| Formula | System | Method | Remark | a_iso(²⁷Al) [MHz] | b(²⁷Al) = (A_∥ − A_iso)/2 [MHz] |
|---|---|---|---|---|---|
| aluminum nitride AlN | Ag_Al, charge 0, spin 1, about C1 symmetry, nucleus: Al with 4 N at 1.88 to 1.90 Å, 4.6 Å from the atom with the most spin | DD-PBE0 on HSE06 geometries | the isotropic part lacks core polarization | -8.19 | 0.35 |